First-principles data

With DFT-PBEsol, we obtain for ZrScFePd (space group I4/mmm) an energy of mixing from Zr2FePd and Sc2FePd in the P4/mmm structure of -15.20 meV/atom, a Poisson's ratio (Hill average) of 0.366, a longitudinal speed of sound in a polycrystal of 5.126 km/s, a transverse speed of sound in a polycrystal of 2.357 km/s and an elastic Debye temperature of 312.0 K.